Calculated properties

DFT (r2SCAN) run on Σ15 (5-12)[11-2] symmetric tilt grain boundary in bcc Mo finished: shortest Mo-Mo distance = 2.45 Å
DFT (r2SCAN) run on the (11-23) twin boundary in WC-type MoP finished: shortest Mo-Mo distance = 2.86 Å, shortest Mo-P distance = 2.34 Å, shortest P-P distance = 2.45 Å
DFT (r2SCAN) run on symmetric tilt grain boundary (1 1 10)[1-10] of C11b-type MoSi2 finished: shortest Mo-Mo distance = 3.08 Å, shortest Mo-Si distance = 2.33 Å, shortest Si-Si distance = 2.42 Å